## a (111) superlattice of perovskite BaTiO3 and BaZrO3, 2 and 2 cation planes in turn, stress-free
HSE06 on r2SCAN+rVV10 geometries results
remark: not checked against measurements
energy relative to 0.5 perovskite BaTiO3 + 0.5 perovskite BaZrO3: 44.5 meV per formula unit